r²SCAN run on amorphous In-Ga-Zn-O (In:Ga:Zn = 1:1:4), Zn atom (with a share of the trapped electrons; neighbours O at 2.01, 2.02 and 2.03 Å; nearest metal Zn at 2.59 Å; 4.01 Å from the defect) at interstitial H (charge -1; as a hydroxyl; nearest metals Zn at 2.3 Å, Zn at 2.5 Å, Zn at 2.5 Å, Zn at 2.6 Å and Ga at 2.9 Å) (remark: a learned potential made the glass; it may ionize in a larger cell; metals trap two of the electrons, and in HSE06 such forms are almost never as stable as charge +1; includes a lasting rearrangement of the glass) finished: number of s electrons gained within the atom's sphere on introducing the defect = 0.08
r²SCAN run on amorphous In-Ga-Zn-O (In:Ga:Zn = 3:2:1), In atom (with a share of the trapped electrons; neighbours O at 2.10, 2.16 and 2.22 Å; nearest metal In at 2.90 Å; 1.87 Å from the defect) at an O vacancy (charge 0; the missing O was bonded to 3 In; nearest metals In at 1.9 Å, In at 1.9 Å, In at 2.5 Å, In at 3.0 Å and Ga at 3.4 Å) (remark: a learned potential made the glass) finished: number of s electrons gained within the atom's sphere on introducing the defect = 0.13
r²SCAN run on amorphous Ga-Zn oxide (Ga:Zn = 5:1), Ga atom (with a share of the trapped electrons; neighbours O at 1.80, 1.90 and 1.96 Å; nearest metal Ga at 2.35 Å; 1.77 Å from the defect) at an O vacancy holding one H (charge -1; as H on metal; the missing O was bonded to 3 Ga; nearest metals Ga at 1.8 Å, Ga at 1.8 Å, Ga at 1.9 Å, Zn at 3.6 Å and Ga at 3.6 Å) (remark: a learned potential made the glass; metals trap two of the electrons) finished: number of s electrons gained within the atom's sphere on introducing the defect = 0.11
r²SCAN run on amorphous In-Ga-Zn-O (In:Ga:Zn = 4:1:1), In atom (with a share of the trapped electrons; neighbours O at 2.10, 2.13, 2.18 and 2.47 Å; H at 2.29 Å; nearest metal In at 3.18 Å; 1.85 Å from the defect) at an O vacancy holding one H (charge -1; as H on metal; the missing O was bonded to 4 In; nearest metals In at 1.9 Å, In at 1.9 Å, In at 2.2 Å, In at 2.7 Å and In at 3.9 Å) (remark: a learned potential made the glass; it may ionize in a larger cell; metals trap two of the electrons, and in HSE06 such forms are almost never as stable as charge +1) finished: number of s electrons gained within the atom's sphere on introducing the defect = 0.05